DFT results

* In2Ga5P6Sb in R3m, +1.5% biaxial strain in the (0001) plane: DFT (r2SCAN) energy relative to the unstrained cell 4.917 meV/atom, mean in-plane stress, positive in tension 2.332 GPa
* BaCu2Ga2 in P4/nmm: DFT (r2SCAN) (remark: without LO-TO splitting) highest zone-center phonon 221 cm⁻¹